Calculated properties

- Al₂B₂P₃Sb (R3m), Sb_P⁰ defect (site 3 of 3), 32 atoms per supercell, pure elements as reference: DFT (r2SCAN) formation energy 0.51 eV
- Ca₃Pt₄Si₂ (C2/m), V_Pt⁰ defect (3-fold site), 27 atoms per supercell, pure elements as reference: DFT (r2SCAN) formation energy 2.28 eV
- Hf₂ZrTiSi₈ (C222), V_Si⁰ defect (next to 2 Hf, 9 Si, 1 Ti and 2 Zr), 24 atoms per supercell, pure elements as reference: DFT (PBEsol) formation energy 2.61 eV
- La3RhAg2In3 (P31m), neutral La vacancy, 27-atom cell, from the pure elements: hybrid DFT (HSE06) (remark: doubtful: it includes the strain energy of another functional's geometry) formation energy 2.81 eV
- GeSi3 (P31m), neutral Li interstitial, 72-atom cell, Si-rich: DFT (PBEsol) formation energy 0.01 eV
- Co₃Cu₃Te₈ (R3̄m), Cu_Te⁰ defect (next to 2 Co and 2 Cu), 28 atoms per supercell, pure elements as reference: DFT (PBEsol) formation energy 2.12 eV
- NiSbAs (Pmn2₁), Nᵢ⁰ defect, 24 atoms per supercell, pure elements as reference: DFT (r2SCAN) formation energy 2.51 eV
- Ba2SiS4 (P21/m), neutral Li interstitial, 28-atom cell, from the pure elements: r2SCAN+D3(BJ)-ATM formation energy 0.81 eV
- MoNi6Al (P4/mmm), neutral Mo-on-Al antisite, 32-atom cell, from the pure elements: BEEF-vdW (remark: doubtful: it includes the strain energy of another functional's geometry) formation energy 2.98 eV
- Zr₂Cu₂GeSiSb₂ (P4̄m2), Cu_Zr⁰ defect, 32 atoms per supercell, pure elements as reference: r2SCAN+SOC (remark: doubtful: it includes the strain energy of another functional's geometry) formation energy 3.36 eV
- AuAg₅Te₈ (I4̄), Auᵢ⁰ defect, 28 atoms per supercell, pure elements as reference: DFT (r2SCAN) formation energy 0.60 eV
- Y₂Ir₃PtSi₄ (P4̄m2), Pt_Si⁰ defect (site 3 of 3), 30 atoms per supercell, pure elements as reference: MACE-MPA-0 (machine-learned potential) formation energy 1.74 eV
- Ca₂Pd₃Zn (R3̄m), V_Zn⁰ defect, 24 atoms per supercell, pure elements as reference: DFT (r2SCAN) formation energy 1.85 eV
- Zr6RuBi2 (P31m), neutral Bi vacancy, 27-atom cell, from the pure elements: DFT (PBEsol) formation energy 3.53 eV
- LaY₃Te₄ (Cmmm), V_Y⁰ defect (site 1 of 2), 48 atoms per supercell, pure elements as reference: DFT (PBEsol) formation energy 0.90 eV
- ordered PtSe₁.₅Te₀.₅, V_Pt⁰ defect (next to 4 Se and 2 Te) in a sheet, 24 atoms per supercell, pure elements as reference: SevenNet-l3i5 (machine-learned potential) (remark: doubtful: it includes the strain energy of another functional's geometry) formation energy 2.15 eV
- TiPt₆Ga (P4/mmm), Nᵢ⁰ defect, 32 atoms per supercell, pure elements as reference: PET-MAD-S 1.6 (machine-learned potential) formation energy 1.86 eV
- RuCo₂Cu (I4̄m2), Ru_Cu⁰ defect, 36 atoms per supercell, pure elements as reference: DFT (r2SCAN) formation energy 0.59 eV
- ZrTa₄C₅ (I4/mmm), V_Ta⁰ defect (site 1 of 2), 50 atoms per supercell, pure elements as reference: r2SCAN-L (remark: doubtful: it includes the strain energy of another functional's geometry) formation energy 3.78 eV
- tavorite LiFeSO₄F, V_Fe⁰ defect (site 1 of 2), 32 atoms per supercell, pure elements as reference: DFT (PBEsol) formation energy -0.25 eV
- NbMo₃S₂Se₆ (Cm), S_Se⁰ defect (site 2 of 6), 24 atoms per supercell, pure elements as reference: mBEEF (remark: doubtful: it includes the strain energy of another functional's geometry) formation energy -0.42 eV
- Hf6C5O (C2/m), neutral Hf vacancy (site 1 of 2), 36-atom cell, from the pure elements: DFT (r2SCAN) formation energy 6.57 eV
- BaCaZnS3 (Cmcm), neutral Ca-on-Ba antisite, 36-atom cell, from the pure elements: SevenNet-0 (machine-learned potential) formation energy 0.76 eV
- In₅Ga₃Te₃Se₅ (P1), V_Se⁰ defect (site 2 of 5), 32 atoms per supercell, pure elements as reference: DFT (LDA) (remark: doubtful: it includes the strain energy of another functional's geometry) formation energy 2.55 eV